- the gas-phase protolysis In(NH2)2F + NH3 → In(NH2)3 + HF: ωB97X-D3(BJ) newly formed In–N bond distance in product 1 2.02 angstrom, Mayer's bond order for the new indium-nitrogen bond in the first-listed product 1.04, In Hirshfeld charge (first product) 0.70 e, r(H–F) for the bond formed in the second product 0.93 angstrom, MBO of the newly formed H–F bond in product 2 0.97
- In(OH)₂(H₂O)–NHIn(OH)₂(H₂O) in an aqueous environment, before reaction begins at the bond denoted by the dash: B3LYP-D4/C-PCM internuclear distance of the scissile In–N bond to the leaving group 2.187 angstrom